Simulation summary

We ran DFT (PBE) on Ga substituting for Si (site 2 of 4) in TiPt3Si4 (Pm) (1 in 16) and found that its DOS near E_F (about ±0.4 eV) is 0.503 states/eV per atom. We ran DFT (PBE) on Cu and found that its DOS near E_F (about ±0.4 eV) is 0.327 states/eV per atom. We ran DFT (PBE) on Ag substituting for Pt in L12 PtNi3 (Pm-3m) (25% Ag) and found that its DOS near E_F (about ±0.4 eV) is 1.456 states/eV per atom, its spin polarisation in the vicinity of the Fermi level is -61.15 %, its total spin magnetic moment of the cell is 9.434 μ_B and its highest spin moment of any atom is 0.728 μ_B. We ran SCAN on the tantalum niobium carbide TaNb2C3 (I4/mmm, No. 139) and found that its DOS near E_F (about ±0.4 eV) is 0.308 states/eV per atom. When an Al_{Si} center in Sn3SiGe4 (P-43m, No. 215) (sublattice concentration 1/4) is calculated with DFT (PBEsol) (remark: doubtful), the DOS near E_F (about ±0.4 eV) is 0.125 states/eV per atom. When HfTiZr3N5 (Imm2) is calculated with revPBE, the DOS near E_F (about ±0.4 eV) is 0.371 states/eV per atom and the mixing enthalpy with respect to Immm Hf2Zr3N5 and Immm Ti2Zr3N5 is 1.799 meV/atom. We ran DFT-LDA on Si2GeSn (P3m1, No. 156) and found that its DOS near E_F (about ±0.4 eV) is 0.108 states/eV per atom. When the lanthanum bismuth oxide La2BiO2 (I4/mmm, No. 139) is calculated with vdW-DF, the DOS near E_F (about ±0.4 eV) is 0.173 states/eV per atom. We ran DFT (PBE) on a B_{C} center in Zr2CN (R-3m, No. 166) (25% B substitution) and found that its DOS near E_F (about ±0.4 eV) is 0.257 states/eV per atom. We ran r2SCAN meta-GGA on Hf4CN3 (Pm-3m, No. 221) and found that its DOS near E_F (about ±0.4 eV) is 0.267 states/eV per atom. We ran DFT (PBE) on a Bi_{Se} center (site 1 of 2) in NbSeTe (P-6m2, No. 187) (sublattice concentration 1/12) (remark: doubtful: the average over energy may be far from the value at the Fermi level itself, and can even change the other way) and found that its DOS near E_F (about ±0.4 eV) is 0.808 states/eV per atom. When a S_{Se}^0 center (site 5 of 7) in TaPt3SSe7 (P3m1, No. 156) (36 atoms per supercell) is calculated with PBE+D3(BJ), the DOS near E_F (about ±0.4 eV) is 0.307 states/eV per atom. When Pb substituting for As in SrPtAs (P63/mmc) (1 in 8) is calculated with AM05 (remark: doubtful), the DOS near E_F (about ±0.4 eV) is 0.589 states/eV per atom. We ran DFT (PBE) on a W_{Al}^0 center (site 5 of 5) in WMoAl10 intermetallic (P312, No. 149) (36 atoms per supercell) and found that its DOS near E_F (about ±0.4 eV) is 0.253 states/eV per atom. We ran LAK on the strontium copper antimonide SrCuSb (P63/mmc, No. 194) (remark: doubtful) and found that its DOS near E_F (about ±0.4 eV) is 0.084 states/eV per atom. When a v_{Zr}^0 center in Hf2Zr2CN3 (R-3m, No. 166) (32 atoms per supercell) is calculated with r2SCAN meta-GGA, the DOS near E_F (about ±0.4 eV) is 0.230 states/eV per atom.